With DFT-r2SCAN, we obtain for CsPbO(CO3) (P-6) a density ρ of 5.74 g/cm3, an energy relative to the most stable decomposition products of 65 meV atom⁻¹ and an E_coh per atom of 4.70 eV/atom.
Calculations on CsMnTiSe3 (Cmcm) with r2SCAN+rVV10 (remark: the magnetic order is undecided) yield a net magnetic moment μ of 0.00 μB/atom.